First-principles data

Crystal, Symmetry, Case, Theory, Mean atomic volume [Å³/atom]
SiSn, P-6m2, +1% isotropic strain within the (0001) plane, WC, 27.3
ScPtCoIn, F-43m, -, GAM, 17.1
MnTaGaC, P-3m1, -, r²SCAN, 12.9
Li2SnO3, Cmmm, -, HSE, 10.3
Pb2Ge7Si, Imm2, -, r²SCAN, 25.8
WMoPtAl9, P312, -, GGA-PBEsol, 15.0
Ti2VZn, Cmmm, -, GGA-PBEsol, 14.8
CdZnSeTe, Cc, -, PET-OMAD-S (machine-learned potential), 27.9